{"compound": "Cd₄MgS₅", "space_group": "I4̄m2, tetragonal", "method": "TASK", "mean electron mass [m_e]": 0.25}
{"compound": "Lu₃TiSn₂N₂", "space_group": "P3m1, trigonal", "method": "r2SCAN+SOC", "volume [Å³/atom]": 18}
{"compound": "NiAuIn₄", "space_group": "P4/mmm, tetragonal", "method": "PET-OMat-S (machine-learned potential)", "lowest optical phonon at the zone centre (negative if imaginary) [cm⁻¹]": 68.73}
{"compound": "K₂Ag₂TiSe₄", "space_group": "C222, orthorhombic", "method": "TASK", "onset of strong absorption (10 per μm) [eV]": 2.715, "reflectance at 589 nm [%]": 18.09, "refractive index at 589 nm": 2.480, "extinction coefficient at 589 nm": 0.009, "refractive index at 193 nm": 2.025, "extinction coefficient at 193 nm": 0.696}
{"compound": "URhIn", "space_group": "P6̄2m, hexagonal", "system": "+1.5% biaxial strain parallel to (0001)", "method": "DFT (LDA)", "net moment [μB/atom]": 0.5}
{"compound": "Ga₃PAsSb", "space_group": "P3m1, trigonal", "system": "+1% uniaxial strain parallel to [0001]", "method": "DFT (r2SCAN)", "volume [Å³/atom]": 24}
{"compound": "TiMnFe₄", "space_group": "F4̄3m, cubic", "system": "+1.12% shear, axes [001] and [110]", "method": "DFT (r2SCAN)", "remark": "doubtful", "net moment [μB/atom]": 1.9}
{"compound": "Mg₂InSbO₆", "space_group": "R3, rhombohedral", "method": "SevenNet-0+D3(BJ) (machine-learned potential)", "shear modulus (Hill average) [GPa]": 71.07, "Young's modulus (Hill average) [GPa]": 184.7, "elastic constant C11 [GPa]": 263.6, "elastic constant C12 [GPa]": 118.5, "elastic constant C13 [GPa]": 99.88, "elastic constant C33 [GPa]": 226.0}